Relaxed structures from a DFT study of these cases:
- the sublimation Mg2(tBu)4(s) → Mg2(tBu)4(g); molecular crystal
- the sublimation 1/2 Mg2(tBu)4(s) → MgC8H18(g); molecular crystal
- solid Mg2(tBu)4; molecular crystal
- gaseous Mg2(tBu)4
- gaseous MgC8H18, the monomer of Mg2(tBu)4

They can include metastable forms, forms that only their symmetry keeps from distorting, and reference structures, such as a clean host or a free molecule. Many lattices were held, and may come from another functional.

The crystal (MgC8H18), relaxed in rev-vdW-DF2 with the lattice free:
{"group": "P2_1/c", "cell": {"a": 8.808, "b": 11.071, "c": 18.721, "beta": 90.21}, "sites": [["C", "4e", 0.007, 0.2144, 0.7627], ["C", "4e", 0.0221, 0.1694, 0.0626], ["C", "4e", 0.0341, 0.5435, 0.8212], ["C", "4e", 0.083, 0.1716, 0.4735], ["C", "4e", 0.0871, 0.1222, 0.7148], ["C", "4e", 0.1524, 0.2291, 0.0204], ["C", "4e", 0.1844, 0.0412, 0.7628], ["C", "4e", 0.2143, 0.1284, 0.9712], ["C", "4e", 0.3291, 0.5793, 0.0394], ["C", "4e", 0.3663, 0.7191, 0.595], ["C", "4e", 0.3712, 0.1114, 0.1793], ["C", "4e", 0.4181, 0.6395, 0.4052], ["C", "4e", 0.4481, 0.715, 0.8053], ["C", "4e", 0.4489, 0.6711, 0.0634], ["C", "4e", 0.4571, 0.1131, 0.3768], ["C", "4e", 0.4642, 0.2094, 0.1397], ["H", "4e", 0.0065, 0.7089, 0.0624], ["H", "4e", 0.0157, 0.5306, 0.1472], ["H", "4e", 0.0298, 0.0998, 0.5058], ["H", "4e", 0.0397, 0.7327, 0.4021], ["H", "4e", 0.0592, 0.0916, 0.0956], ["H", "4e", 0.0647, 0.633, 0.475], ["H", "4e", 0.0656, 0.6671, 0.6972], ["H", "4e", 0.0687, 0.724, 0.2672], ["H", "4e", 0.0874, 0.229, 0.2934], ["H", "4e", 0.109, 0.5007, 0.7803], ["H", "4e", 0.1101, 0.5954, 0.8569], ["H", "4e", 0.1126, 0.505, 0.3037], ["H", "4e", 0.123, 0.0942, 0.9353], ["H", "4e", 0.1673, 0.1273, 0.4387], ["H", "4e", 0.2436, 0.5307, 0.2329], ["H", "4e", 0.2523, 0.6136, 0.9972], ["H", "4e", 0.2549, 0.5522, 0.0851], ["H", "4e", 0.2574, 0.0496, 0.0014], ["H", "4e", 0.2713, 0.0929, 0.7927], ["H", "4e", 0.2884, 0.1478, 0.2187], ["H", "4e", 0.2915, 0.6735, 0.5558], ["H", "4e", 0.2925, 0.7462, 0.6404], ["H", "4e", 0.3052, 0.1581, 0.9339], ["H", "4e", 0.3087, 0.0506, 0.1426], ["H", "4e", 0.3365, 0.6995, 0.4327], ["H", "4e", 0.3489, 0.579, 0.3707], ["H", "4e", 0.3728, 0.7274, 0.2719], ["H", "4e", 0.3732, 0.1761, 0.3533], ["H", "4e", 0.3756, 0.6465, 0.831], ["H", "4e", 0.382, 0.004, 0.5181], ["H", "4e", 0.394, 0.0324, 0.3948], ["H", "4e", 0.4462, 0.6508, 0.6163], ["H", "4e", 0.4465, 0.0526, 0.2119], ["H", "4e", 0.4683, 0.5832, 0.1678], ["H", "4e", 0.4698, 0.5791, 0.4462], ["H", "4e", 0.476, 0.1663, 0.7317], ["Mg", "4e", 0.2204, 0.2134, 0.635], ["Mg", "4e", 0.4092, 0.2286, 0.5245]]}

A free molecule (16 C, 36 H and 2 Mg atoms), relaxed in rev-vdW-DF2:
54
pbc="F F F"
H 0.62 -2.672 4.205
H 0.195 -3.206 2.564
H -0.623 -1.795 3.279
H 2.707 -3.073 1.957
H 3.03 -2.538 3.621
H 3.616 -1.57 2.25
H 2.425 0.482 3.283
H 1.892 -0.566 4.615
H 0.697 0.389 3.705
H -4.627 1.55 -1.18
H -3.724 0.7 0.097
H -3.808 0.016 -1.546
H -1.578 3.703 -0.827
H -2.403 2.884 0.522
H -3.354 3.655 -0.77
H -2.615 1.21 -3.507
H -1.707 2.713 -3.213
H -3.477 2.699 -3.059
H -2.539 -1.769 -0.334
H -1.459 -2.637 0.775
H -1.861 -3.345 -0.809
H 2.126 3.25 0.477
H 1.443 2.163 1.71
H 0.363 3.032 0.602
H 1.06 -2.992 0.144
H 1.688 -2.262 -1.37
H 0.538 -3.61 -1.42
H 2.988 -0.112 -0.95
H 3.606 1.465 -0.431
H 3.061 0.319 0.789
H -0.931 -2.427 -2.929
H 0.131 -1.01 -2.967
H -1.617 -0.838 -2.604
H 0.385 2.472 -1.958
H 1.431 1.14 -2.548
H 2.136 2.647 -1.94
C 0.351 -2.307 3.187
C 2.762 -2.177 2.601
C 1.62 -0.207 3.596
C -3.705 0.957 -0.977
C -2.436 3.057 -0.568
C -2.557 2.103 -2.859
C -1.63 -2.39 -0.286
C 1.327 2.499 0.667
C 1.447 -1.388 2.633
C -2.452 1.75 -1.37
C 0.781 -2.669 -0.88
C 2.821 0.706 -0.222
C -0.718 -1.462 -2.419
C 1.322 1.913 -1.761
C -0.419 -1.695 -0.921
C 1.414 1.337 -0.33
Mg 0.938 -0.697 0.668
Mg -0.68 0.605 -0.992

A free molecule (16 C, 36 H and 2 Mg atoms), relaxed in rev-vdW-DF2:
54
pbc="F F F"
H 0.04 -3.222 2.398
H -0.853 -1.818 3.034
H 0.293 -2.695 4.077
H 2.602 -3.073 2.049
H 2.754 -2.544 3.74
H 3.467 -1.565 2.438
H 2.161 0.477 3.353
H 1.506 -0.58 4.622
H 0.4 0.367 3.598
H -4.36 1.613 -2.267
H -3.627 0.015 -2.002
H -3.023 1.067 -3.307
H -2.385 2.197 0.864
H -3.25 0.688 0.475
H -3.996 2.262 0.114
H -3.15 3.723 -1.723
H -1.775 3.245 -2.745
H -1.506 3.714 -1.048
H -2.456 -1.689 -0.759
H -1.533 -2.606 0.446
H -1.775 -3.277 -1.187
H 2.006 3.318 0.514
H 1.237 2.224 1.692
H 0.25 3.031 0.458
H 1.022 -3.029 0.099
H 1.849 -2.287 -1.309
H 0.682 -3.6 -1.533
H 3.644 1.566 -0.201
H 3.009 0.436 0.993
H 3.135 -0.044 -0.731
H -0.6 -2.348 -3.169
H 0.53 -0.986 -3.057
H -1.241 -0.735 -2.899
H 0.562 2.41 -2.088
H 1.738 1.122 -2.513
H 2.284 2.683 -1.872
C 0.128 -2.326 3.038
C 2.587 -2.18 2.7
C 1.335 -0.22 3.581
C -3.391 1.062 -2.265
C -3.029 1.708 0.111
C -2.186 3.165 -1.723
C -1.575 -2.339 -0.623
C 1.221 2.538 0.636
C 1.27 -1.399 2.602
C -2.401 1.71 -1.292
C 0.879 -2.679 -0.943
C 2.866 0.787 -0.049
C -0.398 -1.403 -2.621
C 1.498 1.904 -1.768
C -0.281 -1.67 -1.102
C 1.458 1.362 -0.32
Mg 0.947 -0.699 0.605
Mg -0.569 0.617 -1.127

A free molecule (8 C, 18 H and 1 Mg atoms), relaxed in rev-vdW-DF2:
27
pbc="F F F"
H 2.036 1.358 3.239
H 2.511 0.156 2.017
H 1.077 -0.126 3.036
H 2.486 2.038 0.243
H 2.013 3.18 1.522
H 1.036 3.053 0.041
H -1.046 2.644 1.521
H -0.002 2.784 2.955
H -1.029 1.347 2.743
H -2.235 -2.322 -0.107
H -0.659 -3.153 -0.144
H -1.786 -3.318 -1.51
H -2.237 -1.418 -3.076
H -1.446 0.162 -2.878
H -2.7 -0.358 -1.725
H 1.162 -2.397 -1.818
H 0.842 -1.044 -2.932
H -0.023 -2.585 -3.13
Mg 0 0 0
C 1.637 0.646 2.481
C 1.614 2.46 0.771
C -0.393 2.066 2.198
C -1.388 -2.598 -0.759
C -1.837 -0.705 -2.319
C 0.765 1.384 1.459
C -0.765 -1.384 -1.459
C 0.367 -1.868 -2.372

A free molecule (8 C, 18 H and 1 Mg atoms), relaxed in rev-vdW-DF2:
27
pbc="F F F"
H 2.833 0.935 -2.752
H 1.878 -0.552 -2.562
H 2.969 -0.019 -1.258
H -0.248 0.817 -3.11
H 0.776 2.261 -3.281
H -0.622 2.291 -2.182
H 2.426 2.121 0.089
H 0.963 3.064 -0.289
H 2.31 3.008 -1.448
H 0.63 -1.774 2.617
H 0.212 -2.93 1.329
H -0.785 -2.834 2.798
H -2.274 -0.872 3.247
H -2.382 0.495 2.115
H -0.907 0.254 3.084
H -1.93 -2.581 -0.078
H -2.989 -1.185 0.244
H -2.859 -2.498 1.436
Mg 0 0 0
C 2.25 0.333 -2.018
C 0.202 1.652 -2.545
C 1.728 2.396 -0.72
C -0.211 -2.224 2.064
C -1.693 -0.27 2.512
C 1.119 1.173 -1.415
C -1.119 -1.173 1.415
C -2.276 -1.888 0.708
